single bismuth atom on the (111) face of copper by r2SCAN+rVV10 (remark: this method missed its lab check on barriers) -> lowest hopping diffusion barrier 0.031 eV
isolated Ru adatom on W(110) under 3% biaxial compressive strain by r2SCAN+rVV10 (remark: not checked against measurements) -> lowest hopping diffusion barrier 0.913 eV
single Al adatom on clean Si(100)-p(2×2) with buckled dimers by DFT-PBEsol (remark: the same calculation in r2SCAN+rVV10 missed its lab check on barriers) -> lowest hopping diffusion barrier 0.474 eV, activation energy for adatom hopping in the second easiest direction 0.508 eV
a single Co adatom on one layer of pseudomorphic Ag on Ru(0001) by r2SCAN+rVV10 (remark: not checked against measurements; the added element's arrangement is assumed) -> lowest hopping diffusion barrier 0.046 eV
single copper atom on the (0001) face of hafnium by DFT-PBEsol (remark: the same calculation in r2SCAN+rVV10 missed its lab check on barriers) -> lowest hopping diffusion barrier 0.118 eV
single nitrogen atom on the (111) face of platinum by RPBE (remark: the same calculation in r2SCAN+rVV10 missed its lab check on barriers) -> lowest hopping diffusion barrier 0.756 eV
single zirconium atom on the (0001) face of cobalt by r2SCAN+rVV10 (remark: this method missed its lab check on barriers) -> lowest hopping diffusion barrier 0.147 eV
single Cu adatom on the Mo(110) surface whose outermost layer is one-quarter Ge by DFT-PBEsol (remark: not checked against measurements; the added element's arrangement is assumed) -> lowest hopping diffusion barrier 0.479 eV, E_exch, barrier for swapping with a top-layer atom 0.745 eV
single Cu adatom on a single pseudomorphic layer of Ru on Ta(110) by r2SCAN+rVV10 (remark: not checked against measurements; the slab's magnetism may be an artefact; the clean slab's structure differs between functionals; the added element's arrangement is assumed) -> lowest hopping diffusion barrier 0.663 eV
individual O adatom on monolayer graphene by rev-vdW-DF2 (remark: the same calculation in r2SCAN+rVV10 missed its lab check on barriers) -> lowest hopping diffusion barrier 0.708 eV
single Cu adatom on monolayer MoS2 under 1.5% of biaxial tension by r2SCAN+rVV10 (remark: this method missed its lab check on barriers) -> lowest hopping diffusion barrier 0.363 eV
a single Al adatom on Al(111) with Ta in a quarter of its top layer by r2SCAN+rVV10 (remark: not checked against measurements; the added element's arrangement is assumed) -> lowest hopping diffusion barrier 0.365 eV, E_exch, barrier for swapping with a top-layer atom 0.546 eV
isolated Rh adatom on Rh(111) by RPBE (remark: the same calculation in r2SCAN+rVV10 missed its lab check on barriers; functionals disagree on its spin) -> lowest hopping diffusion barrier 0.126 eV
Si monomer on bare GaN(101̄0) by DFT-PBEsol (remark: the same calculation in r2SCAN+rVV10 missed its lab check on barriers; the adatom is metastable, as it's lower once it enters or rearranges the surface) -> lowest hopping diffusion barrier 0.298 eV, activation energy for adatom hopping in the second easiest direction 1.882 eV
a single Rh adatom on bare θ-TaN(0001), ending in Ta by r2SCAN+rVV10 (remark: this method missed its lab check on barriers; the slab's magnetism may be an artefact) -> lowest hopping diffusion barrier 0.451 eV
a single Ir adatom on Ir(111) with Sn in a quarter of its top layer by DFT-PBEsol (remark: not checked against measurements; the added element's arrangement is assumed) -> lowest hopping diffusion barrier 0.625 eV, E_exch, barrier for swapping with a top-layer atom 0.725 eV